DFT results

formula  symmetry  system  theory  lowest optical-branch frequency at the BZ center (negative for an imaginary mode) [cm⁻¹]
tetragonal Au$_{2}$CdGeS$_{4}$  I$\bar{4}$2m  -  PET-MAD-S 1.6 (machine-learned potential)  -47.28
tetragonal intermetallic BaCaBi  P4/nmm  -  PET-MAD-S 1.6 (machine-learned potential)  43.20
tetragonal intermetallic Ta$_{2}$Mo$_{5}$  I4/mmm  -  SevenNet-l3i5 (machine-learned potential)  59.77
monoclinic intermetallic AuCu$_{5}$Sn$_{6}$  C2/m  -  PET-MAD-S 1.6 (machine-learned potential)  38.45
tetragonal intermetallic TiAg$_{2}$Al$_{5}$  I4/mmm  -  hybrid DFT (HSE06)  88.10
trigonal ZnMg$_{5}$Se$_{4}$Te$_{2}$  P3m1  -  PET-OMat-S (machine-learned potential)  24.35
monoclinic C$_{10}$H$_{10}$Br$_{4}$  P2$_{1}$/c  at 6 GPa  MACE-MPA-0+D3(BJ) (machine-learned potential)  26.64
trigonal Hg$_{3}$Se$_{2}$Te  P31m  -  PET-OMAD-S (machine-learned potential)  15.55